## zinc-blende GaP, Hg_{Ga}, N↑ − N↓ equivalent to 1 μB at q = 0 and 0 μB at q = -1
DD-r2SCAN results
remark: depends on the cell's size; from an extrapolated curve; such barriers missed their lab check, and real ones can be far lower
ΔEb for hole capture, q = -1 (classical, from potential energy curves along the configuration coordinate): 0.21 eV

## β-Si3N4 (No. 176), Al_{Si}–O_{N} pair, at the N site with 3 Si neighbors (average distance 1.73 Å), spin moment 1 μB in the -1 charge state and 0 μB in the -2 charge state
DD-r2SCAN results
remark: one charge is never the lowest (negative U); the pair isn't bound at some charges; such barriers missed their lab check, and real ones can be far lower
electron capture barrier Eb (classical, CCD, initial charge state q = -1): 0.09 eV
non-radiative electron-capture barrier by Marcus theory, starting from charge state -1: 0.09 eV
Marcus hole-capture barrier, q = -2: 2.33 eV

## beta-Ga2O3, K_{Ga}, Ga site surrounded by 4 O atoms averaging 1.84 Å away, m_tot(q = +2) = 4 μB, m_tot(q = +1) = 3 μB, q = +1 not in its ground-state configuration
HSE06 hybrid DFT results
remark: the same atoms are lower as another defect; the spin is unsure; the host also self-traps holes; such barriers missed their lab check, and real ones can be far lower
ΔEb for hole capture, q = +1 (classical, from potential energy curves along the configuration coordinate): 0.14 eV

## rutile TiO2, Cu_{Ti}, net magnetization 5 μB (q = +2), 4 μB (q = +1), metastable geometry for q = +1
HSE06 hybrid DFT results
remark: the same atoms are lower as another defect; depends on the cell's size; the host also self-traps holes; from an extrapolated curve; such barriers missed their lab check, and real ones can be far lower
ΔEb for hole capture, q = +1 (classical, from potential energy curves along the configuration coordinate): 0.14 eV
Marcus hole-capture barrier, q = +1: 0.13 eV

## 2H-WS2 (P63/mmc), N on S's site, net spin 1 μB at charge 0 and 0 μB at charge -1
HSE06 hybrid DFT results
remark: from an extrapolated curve; such barriers missed their lab check, and real ones can be far lower
ΔEb for hole capture, q = -1 (classical, from potential energy curves along the configuration coordinate): 0.42 eV

## wurtzite AlN, Os_{Al}, N↑ − N↓ equivalent to 0 μB at q = +1 and 1 μB at q = 0
DD-r2SCAN results
remark: from an extrapolated curve; such barriers missed their lab check, and real ones can be far lower
electron capture barrier Eb (classical, CCD, initial charge state q = +1): 1.71 eV

## α-quartz SiO2, As_{Si}–C_{O} pair, N↑ − N↓ equivalent to 1 μB at q = +2 and 0 μB at q = +1
HISS results
remark: it has rearranged away from the named sites; the same atoms are lower as another defect; such barriers missed their lab check, and real ones can be far lower
ΔEb for hole capture, q = +1 (classical, from potential energy curves along the configuration coordinate): 0.01 eV
Marcus hole-capture barrier, q = +1: 0.00 eV

## 4H-SiC (P63mc), N on C's site next to a vacancy of C, on the hexagonal site of C and the quasi-cubic site of C, net spin 0 μB at charge +3 and 1 μB at charge +2, in a metastable form at charge +2
r2SCAN meta-GGA results
remark: the pair isn't bound at some charges; from an extrapolated curve; such barriers missed their lab check, and real ones can be far lower
electron capture barrier Eb (classical, CCD, initial charge state q = +3): 1.26 eV